First-principles data

GeSiCSn(11-20) surface (P3m1), 5.6 Å film / DFT (PBEsol) / average nearest-neighbour interatomic distance: 2.045 Å / geometric slab thickness excluding atomic radii: 4.669 Å / smallest interatomic separation: 1.771 Å
delafossite PdCoO2(11-20) surface, 8.4 Å film / DFT (PBEsol) / average nearest-neighbour interatomic distance: 1.882 Å / geometric slab thickness excluding atomic radii: 7.002 Å / smallest interatomic separation: 1.824 Å